According to r2SCAN+rVV10, melt-quenched amorphous Sn₁₁.₄In₁₁Al₉.₈Zn₇O₆₀.₉ (remark: a learned potential made the glass) has a dens. of 5.808 g/cm^3, an E of 121 GPa, an average coordination number of the cations of 5.16, a bond length averaged over all bonds of 2.024 Å and a formation energy per atom of -2.09 eV per atom.
According to r2SCAN+rVV10, melt-quenched amorphous Ta₁₆.₆Al₁₁.₄Si₄.₅O₆₇.₅ (remark: a learned potential made the glass) has a dens. of 5.605 g/cm^3, an E of 95.9 GPa, an average coordination number of the cations of 4.92, a bond length averaged over all bonds of 1.869 Å and a formation energy per atom of -3.05 eV per atom.
According to r2SCAN+rVV10, melt-quenched amorphous Ti₁₈.₉Ba₉.₁Zr₅.₅Si₂.₉O₆₃.₆ (remark: a learned potential made the glass) has a dens. of 4.503 g/cm^3, an E of 86.8 GPa, an average coordination number of the cations of 6.24, a bond length averaged over all bonds of 2.257 Å and a formation energy per atom of -3.39 eV per atom.
According to r2SCAN+rVV10, melt-quenched amorphous Hf₂₄.₇Zr₃Te₅.₇O₆₆.₇ (remark: a learned potential made the glass) has a dens. of 8.283 g/cm^3, an E of 124 GPa, an average coordination number of the cations of 6.02, a bond length averaged over all bonds of 2.093 Å and a formation energy per atom of -3.27 eV per atom.
At the a learned potential level, melt-quenched amorphous germanium-arsenic-tellurium-selenium (19 at.% Ge, 27 at.% As, 44.3 at.% Te and 9.7 at.% Se) shows a dens. of 5.019 g/cm^3, a number density n of 30.77 atoms/nm³ and an average number of nearest neighbors per atom of 2.72.
According to a learned potential, melt-quenched amorphous Si₂₁.₁Ta₁₀.₂Y₅.₁O₄₀.₈N₂₂.₉ has a dens. of 4.724 g/cm^3, a number density n of 73.78 atoms/nm³ and an average coordination number of the cations of 4.699.
According to r2SCAN+rVV10, melt-quenched amorphous Hf₁₇.₁Nb₉.₃Ta₄.₇O₆₉ (remark: a learned potential made the glass) has a dens. of 7.393 g/cm^3, an E of 104 GPa, an average coordination number of the cations of 6.04, a bond length averaged over all bonds of 2.045 Å and a formation energy per atom of -3.32 eV per atom.
At the r2SCAN+rVV10 level, amorphous Ge34Se39Te27 (remark: a learned potential made the glass) shows a dens. of 4.697 g/cm^3, an E of 18.9 GPa, an average number of nearest neighbors per atom of 2.67, a bond length averaged over all bonds of 2.490 Å and a formation energy per atom of -0.0938 eV per atom.
At the r2SCAN+rVV10 level, melt-quenched amorphous germanium-tellurium-selenium (6 at.% Ge, 34 at.% Te and 60 at.% Se) (remark: a learned potential made the glass) shows a dens. of 4.824 g/cm^3, an E of 14.4 GPa, an average number of nearest neighbors per atom of 2.21, a bond length averaged over all bonds of 2.523 Å and a formation energy per atom of 0.0487 eV per atom.
According to r2SCAN+rVV10, melt-quenched amorphous germanium-tellurium (13 at.% Ge and 87 at.% Te) (remark: a learned potential made the glass) has a dens. of 5.572 g/cm^3, an E of 19.8 GPa, an average number of nearest neighbors per atom of 2.43, a bond length averaged over all bonds of 2.757 Å and a formation energy per atom of 0.0960 eV per atom.
According to r2SCAN+rVV10, melt-quenched amorphous Hf₂₂.₇Ti₇.₈Al₃.₄O₆₆.₁ (remark: a learned potential made the glass) has a dens. of 7.910 g/cm^3, an E of 157 GPa, an average coordination number of the cations of 6.23, a bond length averaged over all bonds of 2.061 Å and a formation energy per atom of -3.59 eV per atom.
At the r2SCAN+rVV10 level, melt-quenched amorphous antimony-selenium-sulfur (5 at.% Sb, 82 at.% Se and 13 at.% S) (remark: a learned potential made the glass) shows a dens. of 4.036 g/cm^3, an E of 11.6 GPa, an average number of nearest neighbors per atom of 2.06, a bond length averaged over all bonds of 2.361 Å and a formation energy per atom of 0.0731 eV per atom.